DFT results

r²SCAN+D3(BJ) gives monoclinic AlKSe2O8 (C2/m) a one-third of the trace of the high-frequency dielectric tensor of 2.604 and a polarization-averaged long-wavelength refractive index of 1.614.

DFT (PBEsol) gives orthorhombic NbAu3Se2Te2 (Cmm2) (remark: doubtful) a one-third of the trace of the high-frequency dielectric tensor of 10.14 and a polarization-averaged long-wavelength refractive index of 3.184.